We ran HSE on tetragonal Au<sub>2</sub>CaIn<sub>2</sub>(100) (space group I4/mmm) (film thickness 8.6 Å) (remark: doubtful: it includes the strain energy of another functional's geometry) and found that its γ<sub>surf</sub> is 0.7 J/m2.